Simulation summary

gaseous Pt(OH)(Me-amd), name: (N,N'-dimethylacetamidinato)(hydroxo)platinum by ωB97X-D3(BJ) => Hirshfeld atomic charge of Pt 0.25 e, q_Hirshfeld(OH) -0.27 e, q_Hirsh(N,N'-dimethylacetamidinate) 0.02 e